Calculated properties

Within PBEsol+U, LuVO$_4$ (space group P2/c) (remark: doubtful: it includes the strain energy of another functional's geometry) is found to have a total energy with respect to the I41/amd structure of 22.28 meV/atom.